First-principles data

Ti2C (space group Fd-3m)
functional: DFT (LDA)
average DOS within approximately ±0.4 eV of the Fermi level: 0.530 states/eV per atom